Calculations on Y3SnGe3 [Cmcm] with SG4 yield a formation energy from the elements of -0.92 eV per atom.
With r²SCAN, we obtain for TaRuSi [P2$_{1}$/m] a formation energy from the elements of -0.68 eV per atom.
Calculations on CoGaGe [P4/nmm] with LDA (remark: doubtful) yield a formation energy from the elements of -0.29 eV per atom.
Calculations on V4InC2As [P-6m2] with r²SCAN yield a formation energy from the elements of -0.56 eV per atom.
Calculations on pyrochlore indium digermanate with MACE-MPA-0 (machine-learned potential) yield a formation energy from the elements of -1.77 eV per atom.
With PBEsol, we obtain for Ti3Al [P63/mmc] (remark: doubtful: it includes the strain energy of another functional's geometry) a formation energy from the elements of -0.29 eV per atom. Experiment gives Ti3Al (P63/mmc) a formation enthalpy of -101.2 kJ/mol (from fcc Al and alpha-Ti).
Calculations on ScAsSe [Pnma] with PBEsol yield a formation energy from the elements of -1.28 eV per atom.
With HSE06, we obtain for La$_{3}$AlGa$_{4}$SnO$_{14}$ [P3] a formation energy from the elements of -2.68 eV per atom.